Compound & System & Theory & Remark & Result \\
\hline
an SnS-type monolayer of SnS & at -2% biaxial strain, relaxed from a polar start & PBEsol & not checked against measurements; it has no polar well & lattice constant along the armchair axis 4.006 Å; lattice constant along the zigzag axis 3.964 Å; thickness between its outer atomic planes 2.99 Å; polar displacement of the metals along the armchair axis 0.003 Å; 2D stress along the armchair axis (positive if tensile) -0.79 N/m; 2D stress along the zigzag axis (positive if tensile) -1.05 N/m \\
monolayer GeSe in the SnS structure & relaxed from a polar start & PBEsol & not checked against measurements & lattice constant along the armchair axis 4.071 Å; lattice constant along the zigzag axis 3.943 Å; thickness between its outer atomic planes 2.64 Å; polar displacement of the metals along the armchair axis 0.245 Å; in-plane 2D polarization 285 pC/m; effective charge of a metal atom over its polar displacement 5.8 e \\
monolayer GeS in the SnS structure & at +2% biaxial strain, relaxed from a polar start & r2SCAN+rVV10 & not checked against measurements & lattice constant along the armchair axis 4.688 Å; lattice constant along the zigzag axis 3.606 Å; thickness between its outer atomic planes 2.59 Å; polar displacement of the metals along the armchair axis 0.744 Å; in-plane 2D polarization 536 pC/m; effective charge of a metal atom over its polar displacement 3.8 e \\
monolayer SnSe in the SnS structure & at +2% strain along the armchair axis with the other axis held, relaxed from a polar start & LDA & not checked against measurements & lattice constant along the armchair axis 4.281 Å; lattice constant along the zigzag axis 4.198 Å; thickness between its outer atomic planes 2.70 Å; polar displacement of the metals along the armchair axis 0.149 Å; in-plane 2D polarization 150 pC/m; effective charge of a metal atom over its polar displacement 5.6 e \\